{"compound": "amorphous oxide of In and Zn in the atomic ratio 1:2", "system": "O atom (bonded to 2 In and 2 Zn at 1.90 to 2.17 Å), pristine structure from quench run 4", "method": "LAK on r²SCAN geometries", "remark": "such values missed their lab check; a learned potential made the glass", "oxygen-17 quadrupolar coupling C_Q [MHz]": -1.96}
{"compound": "Ta(CH₃)(NH) adsorbed on the N termination of epsilon-TaN(101̄1)", "method": "rev-vdW-DF2", "remark": "this method missed its lab check", "formation energy relative to Ta(s), CH₄(g), NH₃(g) and H₂(g) [eV]": -1.07}
{"compound": "Ga vacancy near the Al₂O₃/As-terminated In₀.₅Ga₀.₅As(001) interface", "system": "In₀.₅Ga₀.₅As side of interface 2, 8.4 Å in, lower (001) face of In₀.₅Ga₀.₅As with As termination against Al₂O₃, 4 As first neighbours", "method": "TASK", "remark": "one site in one model; the defect moves or rebonds away from this site; not converged with the cell's size; the same calculation in HSE06 missed its lab check", "+1/-3 trap level above the In₀.₅Ga₀.₅As valence band edge [eV]": 0.45}
{"compound": "scandium trialuminide (Al₃Sc)", "space_group": "No. 221", "system": "vacancy-mediated migration of Y, begun from Y on an Al site and an Al vacancy, lowest pair configuration with Y relocated to an Sc site", "method": "RPBE on r²SCAN geometries", "remark": "not checked against measurements; the host rearranges differently round the pair and the lone vacancy", "solute–vacancy binding energy (positive = attractive) [eV]": 0.71}
{"compound": "an extra B atom in amorphous W2C", "system": "relaxed from the largest voids, mean over sites", "method": "r2SCAN", "remark": "not checked against measurements; a learned potential made the glass; the glass settled further at some sites", "insertion energy relative to bulk B [eV]": -0.17}
{"compound": "wurtzite Al₀.₆₇Sc₀.₃₃N(0001) capacitor with short-circuited Mo(110) electrodes", "system": "8 cation planes thick, ordered alloy with zigzag chains of the rarer cation, bcc Mo strained to fit the film, abrupt single-domain model, with Nb in place of the metal of the electrode's first plane at its top interface, at the top electrode", "method": "TASK on r²SCAN+rVV10 geometries", "remark": "the same calculation in r2SCAN+rVV10 missed its lab check; includes any change in the interface's bonding", "ΔΦ_B for electrons (P away from electrode − P toward electrode) [eV]": -0.77}
{"compound": "zinc oxide (ZnO)", "system": "vanadium replacing Zn, most stable configuration of each charge state", "method": "HSE06", "remark": "not checked against measurements", "(3+/2+) thermodynamic transition level above the valence band edge [eV]": 0.73, "d(E_T − E_V)/dp, +3/+2 level [meV/GPa]": -55, "pressure coefficient of the energy separation from the (+3/+2) level up to the CBM [meV/GPa]": 71}
{"compound": "3C-silicon carbide", "system": "Cu replacing Si, 1 × 10^20 defects per cm^3, each with charge -1 and 2 unpaired electrons, no phonon scattering by free carriers", "method": "r²SCAN + T-matrix and Boltzmann transport", "remark": "this method missed its lab check on dopants that give free carriers; the defect's scattering is probably a little low; leaves out scattering by the defect's spin or reorientation; rough, as its electronic state depends on the k-points; sensitive to a small gap between the defect's levels", "average defect scattering rate of 2 THz phonons from the force-constant difference alone [ns⁻¹]": 10, "average defect scattering rate of 3 THz phonons from the force-constant difference alone [ns⁻¹]": 140, "average defect scattering rate of 4 THz phonons from the force-constant difference alone [ns⁻¹]": 680, "average defect scattering rate of 6 THz phonons from the force-constant difference alone [ns⁻¹]": 170, "average defect scattering rate of 8 THz phonons from the force-constant difference alone [ns⁻¹]": 170, "average defect scattering rate of 12 THz phonons from the force-constant difference alone [ns⁻¹]": 100}